When CoPtH6 [R-3] is calculated with r2SCAN meta-GGA, the volume is 7.1 Å³ per atom.
We ran DFT (PBEsol) on NbMoSSe$_3$ [P3m1] and found that its density of states within about 0.2 eV of the Fermi level is 0.461 states/eV per atom.
When CsRbLiInH$_6$ [P3m1] is calculated with r2SCAN meta-GGA, the hole mass (harmonic mean over directions) is 0.875 m_e.
We ran DFT (PBEsol) on Nb$_3$WNi$_2$Al$_6$ [R3m] and found that its formation energy is -0.45 eV per atom.
We ran r2SCAN meta-GGA on Sc$_2$RuAl [Fm$\bar{3}$m] and found that its formation energy is -0.57 eV per atom.
We ran DFT (PBEsol) on Al$_3$P$_2$As [Imm2] (ε$_{biax}$ = +1% in the (100) plane) and found that its longest distance from P to its first shell of neighbours is 2.387 Å and its strain normal to the (100) plane is -0.620 %.
We ran mTASK on Mg2SnSiP4 [I-4] and found that its hole mass (harmonic mean over directions) is 0.511 m_e.
When Sc2AuIn [P4/mmm] is calculated with BLYP, the formation energy is -0.61 eV per atom.